DFT results

We ran r2SCAN+D4 on C11H17NS3 [P1] (remark: doubtful) and found that its hole mass (harmonic mean over directions) is 4.522 m_e. We ran SCAN+rVV10 on H4PbPCl3 [R3] and found that its hole mass (harmonic mean over directions) is 0.300 m_e. We ran DFT-PBEsol on Li3POSe3 [Cm] and found that its hole mass (harmonic mean over directions) is 0.990 m_e. We ran DFT-PBEsol on Al2CS [P-4m2] and found that its hole mass (harmonic mean over directions) is 0.453 m_e, its shear modulus (Hill average) is 66.35 GPa, its Young's modulus (Hill average) is 167.6 GPa, its elastic constant C11 is 245.3 GPa and its elastic constant C12 is 26.31 GPa.